Q: What does r2SCAN+rVV10 shifted to the HSE06 gap give for K$_{3}$InPa$_{2}$Te$_{6}$ (C2/m, no. 12)?
A: The refractive index at 589 nm at 20° to the c axis is 2.64, the refractive index at 589 nm for light polarized at 37° to a is 2.81 and the refractive index n at 20° from [010] (λ = 589 nm) is 3.12.

Q: What does r2SCAN+rVV10 shifted to the HSE06 gap give for RbCeSiS4 (P21)?
A: The refractive index at 589 nm nearly normal to the ab plane is 1.98, the refractive index at 589 nm for light polarized along b is 2.02 and the refractive index at 589 nm for light polarized at 5° to a is 2.06.

Task: estimate the r2SCAN+rVV10 shifted to the HSE06 gap result for C$_{5}$H$_{13}$N$_{3}$O$_{4}$S (P-1, no. 2).
Answer: refractive index at 589 nm for light polarized at 10° to a 1.53, refractive index at 589 nm nearly normal to the ab plane 1.83 and refractive index n at 30° from [010] (λ = 589 nm) 1.89

Q: What does r2SCAN+rVV10 shifted to the HSE06 gap give for RbUTaS$_{6}$ (P312, no. 149)?
A: The real part of the refractive index at 589 nm with the electric field perpendicular to c is 3.58 and the RI at 589 nm (along c) is 2.62.

Q: What does r2SCAN+rVV10 shifted to the HSE06 gap give for Cs$_{3}$Ho$_{2}$ScTe$_{6}$ (C2/m, no. 12)?
A: The refractive index n for 589 nm light polarised normal to (001) is 2.65, the refractive index at 589 nm for light polarized along b is 2.91 and the refractive index n$_{a}$ at 589 nm is 2.91.

Q: What does r2SCAN+U+rVV10 shifted to the HSE06 gap give for InVI$_{2}$F (P4/mmm, no. 123)?
A: The real part of the refractive index at 589 nm with the electric field perpendicular to c is 2.84 and the RI at 589 nm (along c) is 2.75.

Task: estimate the r2SCAN+U shifted to the HSE06 gap result for UMo5O16 (P2).
Answer: refractive index at 589 nm for light polarized along b 2.49, refractive index at 589 nm at 18° to the c axis 2.76 and refractive index at 589 nm for light polarized at 17° to a 3.07

Q: What does r2SCAN+rVV10 shifted to the HSE06 gap give for C9H3FMn2O6 (C2/c)?
A: The refractive index at 589 nm for light polarized at 13° to a is 1.57, the refractive index at 589 nm for light polarized along b is 1.87 and the refractive index at 589 nm at 38° to the c axis is 1.89.